the Ag-doped (10-11)[1-210] symmetric tilt GB in hcp Ru (area per solute atom of 0.66 nm²) was studied in DFT (PBEsol) (remark: the same calculation in r2SCAN missed its lab check), where its lowest segregation energy, referenced to a substitutional site in bulk Ru (negative values favour segregation) equals -0.29 eV.